Simulation summary

Calculations on an m-Hf₀.₅Zr₀.₅O₂ (001) slab in vacuum (P21/c, 6 cation layers) (Hf/Zr alternating planes, 2×1 cell, bare surfaces, 2 Nd_Hf and 1 V_O per 53 Å² cell, dopants in the surface cation layer of the face whose vacuum level was lower before doping) with one-shot HSE06 on r²SCAN+rVV10 orbitals and geometries (remark: the same calculation in r2SCAN+rVV10 missed its lab check; includes a lasting rearrangement of the host) yield a segregation energy relative to the film centre, negative if favourable of -0.867 eV per Nd. Calculations on an O atom (bonded to 3 In; 3.79 Å from the defect) at an O vacancy holding one H (charge -1; as H on metal; the missing O was bonded to 3 In; nearest metals In at 1.7 Å, In at 1.9 Å, In at 2.2 Å, In at 3.3 Å and In at 3.7 Å) in amorphous form of In₂O₃ with r2SCAN (remark: such values missed their lab check; a learned potential made the glass; the structure isn't a minimum in HSE06; it may ionize in a larger cell; metals trap two of the electrons, and in HSE06 such forms are almost never as stable as charge +1) yield a ¹⁷O quadrupolar coupling constant C_Q of 5.23 MHz and an EFG asymmetry parameter η of 0.35. Calculations on an O atom (bonded to 2 In and 1 Ga; 3.81 Å from the defect) at interstitial H (charge -1; as H on metal; nearest metals Ga at 1.6 Å, In at 2.1 Å, Ga at 3.0 Å, Ga at 3.1 Å and Ga at 3.4 Å) in amorphous In-Ga mixed oxide with a molar In-to-Ga ratio of 2:1 with LAK on r²SCAN geometries (remark: such values missed their lab check; a learned potential made the glass; usually not the lowest form at this charge) yield a ¹⁷O quadrupolar coupling constant C_Q of 5.70 MHz. With RPBE//r²SCAN+rVV10, we obtain for the reaction AlCH3(g) + NH2* → NH(AlH(CH3))* (insertion in a surface bond) at a surface Al atom on otherwise H-terminated AlN(0001) (75% H coverage of the top-layer atoms, H bonded to a neighbouring Al, lateral cell area 1.00 nm²) (remark: not checked against measurements; the path was followed in a higher electronic state; the surface has already gained unpaired spins; the surface rearranged as it relaxed) an E_ads before reaction (negative = bound) of -1.51 eV. With a mean-field microkinetic model on r²SCAN+rVV10//rev-vdW-DF2 (worse than guessing on published processes), we obtain for Ru(C₆H₆)(CHD)-based thermal ALD of Ru on a Ru(101̄1) substrate with O₂ as the counter-reactant (doses: 10 Pa for 2 s then 100 Pa for 10 s, with 5 s purges, chd: 1,3-cyclohexadiene) (remark: this model missed its lab check; the model has no sink for the precursor's carbon, so any that stays limits growth; saturation is unsure, as dense layers rebuild the surface; no growth of Ru, with solid RuO2 favoured; that may be false, as this functional puts deposition too far uphill) a net Ru atom uptake per ALD cycle at 100 °C of 0.00 atoms/nm², a net Ru atom uptake per ALD cycle at 200 °C of 0.00 atoms/nm² and a net Ru atom uptake per ALD cycle at 300 °C of 0.00 atoms/nm². Calculations on the etch step (*Ge)(*Si)(*SiH)GeF + HF(g) → (*Ge)(*SiH)GeF2 + *SiH (HF breaking the Ge-Si back bond) on H-terminated Si₀.₅Ge₀.₅(100)-(2×1) with one H per dimer atom (at the reacting Ge, whose initial neighbours F, Si, Si and Ge sit at 1.77, 2.40, 2.46 and 2.44 Å, with cleavage of the 2.40 Å bond, lateral cell area 1.22 nm²) with HSE06-D3(BJ)//r²SCAN+rVV10 (remark: r2SCAN+rVV10 missed its lab check on barriers; one random arrangement of the alloy) yield an activation energy Ea with respect to the adsorbed reactant state of 2.00 eV, a ΔE‡ measured from the separated reactants of 1.51 eV and a reverse barrier of 1.44 eV. Calculations on As at the Si position adjacent to Ga at the Si position (As_Si–Ga_Si) in α-quartz silica (charge -1, spin 1/2, about C1 symmetry, nucleus: As with 4 O at 1.69 to 1.88 Å, part of the defect and with the most spin) with DD-PBE0 on HSE06 geometries (remark: this charge is never the stable one) yield a ⁷⁵As NQCC of -142 MHz and an integrated spin magnetization in the atom's Voronoi volume of 0.390 electrons. Calculations on the reaction H2S → SH* + H* (dissociative adsorption) on adsorbate-free MgO(100) (1.41 nm² supercell) with rev-vdW-DF2//r²SCAN+rVV10 (remark: not checked against measurements) yield an E_ads before reaction (negative = bound) of -0.31 eV and a reaction energy ΔE, separated reactants → product of -0.47 eV. With PBEsol, we obtain for wurtzite-type ZnO containing Zr at 4.17% of cation sites and charge-balancing cation vacancies at 4.17% of cation sites (stress-free, single Zn₄₄Zr₂O₄₈ special quasirandom structure, collective polarization reversal through the hexagonal-BN-like intermediate) (remark: the same calculation in r2SCAN+rVV10 missed its lab check; real films switch at far lower fields) a forward intrinsic coercive field (maximum-slope estimate from the switching path) of 13.3 MV/cm and an intrinsic coercive field from the maximum slope of the switching path, backward of 13.3 MV/cm. With r2SCAN, we obtain for a substitutional Ge impurity adjacent to a native C interstitial (Ge_C–Cᵢ) in diamond (carbon) (charge -1, Cs symmetry, atom: the defect's C, with 3 C as neighbours) (remark: the defect has a further local mode, which wasn't calculated) an ωE (stiffest axis, all other atoms clamped) of 1475 cm^-1, an Einstein-oscillator wavenumber ν̃_E for one atom vibrating along its second-stiffest axis in an otherwise rigid lattice of 1306 cm^-1 and a lowest principal Einstein frequency of the atom with the rest of the lattice held fixed of 571 cm^-1. Calculations on Ta6 cluster on Pt(111) (prior to any reaction with the substrate) with PBEsol (remark: the same calculation in r2SCAN+rVV10 missed its lab check; a larger cell may hold a lower, longer shape; rests on an intact structure that is metastable against reacting with the surface) yield an energy of the heaped or upright form relative to the flat-lying form of 0.37 eV. With rev-vdW-DF2, we obtain for NH₃ on Ir(211) with 1.6 hfac nm⁻² preadsorbed (1.82 nm² cell, hfac: hexafluoroacetylacetonate) a total net Bader charge summed over the adsorbate atoms of 0.26 e, an adsorption-induced work function change of -0.36 eV and a highest harmonic wavenumber of the adsorbate of 3439 cm^-1. With RPBE, we obtain for an ordered alloy formed by replacing 1 out of every 8 N atoms with Cl in titanium nitride (TiN) (Fm3̄m) (neutral Ti8N7Cl cell of symmetry Fm-3m, in tension along [100], other stresses relaxed) a tensile Cauchy stress σ at a strain of 1% of 3.99 GPa, a tensile Cauchy stress σ at a strain of 2.5% of 9.03 GPa, a tensile Cauchy stress σ at a strain of 5% of 15.0 GPa, a tensile Cauchy stress σ at a strain of 7.5% of 18.4 GPa, a tensile Cauchy stress σ at a strain of 10% of 20.1 GPa and a tensile Cauchy stress σ at a strain of 12.5% of 21.0 GPa. With LAK on r²SCAN geometries, we obtain for Te-substituted InGaZnO₄ (R3m, 11.1% of the Ga sublattice, 1.4×10²¹ cm⁻³) (Ga/Zn layer-ordered crystal, periodic neutral dopants on Cs sites, pristine r2SCAN cell, no SOC) (remark: not checked against measurements; another form is close in energy, and other methods may prefer it) a zone-folding-corrected conduction-band group velocity relative to the undoped band's, at the Fermi level that one electron per dopant would give of 0.92, an unfolded conduction-band spectral weight at the Fermi level expected for one electron per dopant of 72 %, a tellurium admixture in the conduction band at the level reached if each dopant gave one electron of 7.6 % and a contribution of the replaced host atom to the conduction band before doping, at the Fermi level for one electron per dopant of 1.9 %. Calculations on the reaction SiH3CH3* → CH3* + SiH3* on Si-terminated C54-TiSi2(111) precovered with 10.3 CH3 per nm² (supercell area of 1.36 nm²) with r²SCAN+rVV10//rev-vdW-DF2 (remark: the same calculation in rev-vdW-DF2 missed its lab check on clean surfaces' barriers; the layer has a lower arrangement that the search missed; the surface itself rearranges; counts from the reactant's rearranged layer; may include a further rebuilding of the surface; the barrier may be too low, as DFT didn't follow the whole path) yield an apparent activation energy relative to the gas-phase reactant of 2.83 eV. Calculations on the band of the Mo-N stretch of N bonded to Mo and Si (mixed with the Si-N stretch of N bonded to Mo and Si; twist of NH2 bonded to two Si; one mode per cell) at the reacting site after the step N-H* + MoF6 → N-MoF5* + HF on β-Si3N4(0001) with 6.0 NH2 and 6.0 NH per nm² (1.5 nm² cell) with PBEsol (remark: such values missed their lab check in r2SCAN+rVV10; other bonds also changed, which the equation doesn't show; the product may have lower forms) yield a band position (harmonic approximation) of 1071 cm^-1. Calculations on a surface O atom (bonded to Hf, and to Al of the adsorbate; 0.7 Å above the adsorbate-free surface's top heavy atom) beside reacted AlCl3 (split into AlCl2 (on Hf and O) and Cl (on Hf)) on bare m-HfO₂(001) surface (adsorbed at a surface density of 0.95 × 10¹⁴ per cm²) with r²SCAN on r²SCAN+rVV10 geometries (remark: the surface is metastable, as it has a lower form; other products may be lower) yield a ground-state q_Bader(O) of -1.40 e and a Bader charge of O with the core hole (hole charge included) of -0.80 e. With r2SCAN, we obtain for an O atom (bonded to 2 In and 2 Ga; 2.82 Å from the defect) at an O vacancy with one H 3.5 Å away (charge -1; as H on metal; the missing O was bonded to 1 Ga and 3 Zn; the metals nearest to the vacant site are Zn at 1.5 Å, Ga at 1.7 Å, Zn at 2.0 Å, In at 3.3 Å and Ga at 3.5 Å) in amorphous In-Ga-Zn oxide (In:Ga:Zn = 3:2:1) (remark: such values missed their lab check; a learned potential made the glass; metals trap two of the electrons, and in HSE06 such forms are almost never as stable as charge +1) a ¹⁷O quadrupolar coupling constant C_Q of 2.59 MHz and an EFG asymmetry parameter η of 0.40. With r2SCAN, we obtain for interstitial I in Mo (Im-3m) (most stable site, I next to 9 Mo, host Mo displaced off the lattice sites) (remark: rough, from a coarse k-mesh) an Ω_rel of 31.3 Å3. Calculations on As at the N position adjacent to Li at the Ga position (As_N–Li_Ga) in wurtzite gallium nitride (P6₃mc) (charge -1, spin 1/2, about C3v symmetry, nucleus: As with 3 Ga at 2.30 Å and 1 Li at 2.39 Å, part of the defect and with the most spin) with r²SCAN on HSE06 geometries (remark: the isotropic part lacks core polarization; in a test radical the isotropic part was over 25% off the all-electron value) yield an A_iso(⁷⁵As) of 590 MHz and a b(⁷⁵As) (anisotropic hf term, A∥ = a + 2b) of 171 MHz. Calculations on SiI₂N(CH₃)₂* → SiIN(CH₃)₂* + I* on Si/Ti-terminated Ti₅Si₃(0001) with harmonic transition-state theory on RPBE//rev-vdW-DF2 (remark: the program warned about an electronic state) yield a log10 of the forward rate constant in s⁻¹ at 200 °C of 5.4, a log10 of the forward rate constant in s⁻¹ at 300 °C of 6.7, a log10 of the forward rate constant in s⁻¹ at 400 °C of 7.6 and a log10(k_rev/s⁻¹) at 300 °C, per site at unit coverages of -4.1. Calculations on hexagonal wurtzite-phase CdS, space group P6₃mc (No. 186), with Al on 6.25% of the Cd sites (1.2×10^21 cm^-3) (periodic impurity array (q = 0), undoped r2SCAN+rVV10 latt. params., w/o SOC) with TASK on r²SCAN geometries (remark: not checked against measurements) yield a Fermi level position above the conduction band edge of the undoped host in the rigid-band approximation (RBA) at the same electron count of 1.203 eV and a density of states at EF with the host bands unperturbed and EF shifted to give the same electron concentration of 2.4e+21 per eV per cm³. Calculations on Cl trapped at a vacancy of Al in Ni2Al3 (P-3m1) (the lowest of the inequivalent Al sites, Cl next to 3 Al and 1 Ni, host Ni displaced off the lattice sites) with r²SCAN+rVV10 on rescaled r²SCAN geometries (remark: not checked against measurements; the lowest interstitial has a host atom off its site, which may take a high barrier to reach; in the undisturbed crystal it would dissolve less, bind to vacancies much more strongly and perhaps move faster; includes the vacancy's move to another kind of site) yield a binding energy Eb between the vacancy and the Cl interstitial (zero-point vibrations omitted, positive if binding is favourable) of 2.58 eV and an Eb(Cl–vacancy) for interstitial Cl (positive = bound, incl. r²SCAN ZPE) of 2.58 eV. Calculations on the ligand transfer F* + Zn(C2H5)2 → C2H5* + ZnF(C2H5), which hands C2H5 to a top Al atom (originally bonded to 4 F and 2 O) on AlOF in amorphous form (1.39 nm² supercell) with RPBE//r²SCAN+rVV10 (remark: r2SCAN+rVV10 missed its lab check on barriers; a more strongly bound state lies off this path; one site of one small amorphous model; the ligand ends on another atom; the starting site has a lower form) yield an overall energy barrier, desorption included (largest energy rise from any state to any later state) of 1.89 eV.